DFT results

Calculations on CoBr2·2H2O in C2/m with r2SCAN+U+rVV10 yield an electric field gradient Vzz at Br of -9.74 ×10²¹ V/m², a ηQ(Br) of 0.50, an abs(CQ) for Br of 72.7 MHz and a highest nuclear quadrupole resonance frequency of bromine of 37.8 MHz.
With r2SCAN+rVV10, we obtain for SbTe3 in Pmmm a Drude plasma energy ħΩ_p of 8.14 eV, a square root of the mean-square Fermi velocity of 12.0 ×10⁵ m/s, a figure of merit ρ0λ of 9.57 ×10⁻¹⁶ Ω m², a minimum plasma frequency of 6.51 eV, a largest principal plasma frequency of 9.63 eV and a product of resistivity and electron mean free path along the most favourable axis of 7.73 ×10⁻¹⁶ Ω m².
Calculations on DyCo12B6 in R-3m with r²SCAN yield a mean Bader atomic volume of dysprosium of 15.4 Å³, a mean Bader atomic volume of cobalt of 10.3 Å³ and a mean Bader atomic volume of boron of 7.7 Å³.
Calculations on Mg2ZrIr in F-43m with r²SCAN yield a Drude plasma energy ħΩ_p of 2.89 eV, a square root of the mean-square Fermi velocity of 2.03 ×10⁵ m/s, a figure of merit ρ0λ of 14.6 ×10⁻¹⁶ Ω m² and a current spin polarisation P of -17 %.